Calculated properties

Th$_{6}$AsP$_{2}$S$_{3}$ in C2/m, no. 12; r2SCAN meta-GGA; resistivity times mean free path along worst axis: 15.9 ×10⁻¹⁶ Ω m²
Mg$_{2}$RhIrO$_{6}$ in R3, no. 146; r2SCAN meta-GGA; resistivity times mean free path along worst axis: 47.2 ×10⁻¹⁶ Ω m²; spin polarisation of current: -100 %